{"formula": "C4H10N2O4", "sg": "P212121", "case": "at 8 GPa", "xc": "rVV10", "wavenumber of the lowest-lying optical phonon at the Brillouin zone centre (negative if imaginary) [cm^-1]": 52.76}
{"formula": "AlCoIrMn", "sg": "P4/nmm, No. 129", "xc": "PET-OMat-S (machine-learned potential)", "wavenumber of the lowest-lying optical phonon at the Brillouin zone centre (negative if imaginary) [cm^-1]": 100.1}
{"formula": "CoFe2Pt3", "sg": "Pmm2, No. 25", "xc": "PET-OMat-S (machine-learned potential)", "wavenumber of the lowest-lying optical phonon at the Brillouin zone centre (negative if imaginary) [cm^-1]": 51.12}
{"formula": "Hg5Cd2S7", "sg": "R3m, No. 160", "xc": "Stillinger-Weber (force field)", "wavenumber of the lowest-lying optical phonon at the Brillouin zone centre (negative if imaginary) [cm^-1]": 26.35}